DFT-r2SCAN run on CuIn3Sb2Te2 (P-4m2) finished: lowest zone-center optical phonon frequency (negative if imaginary) = 36.49 cm^-1
DFT-PBEsol run on SrCa3Sn2O8 (Pm) finished: lowest zone-center optical phonon frequency (negative if imaginary) = 100.8 cm^-1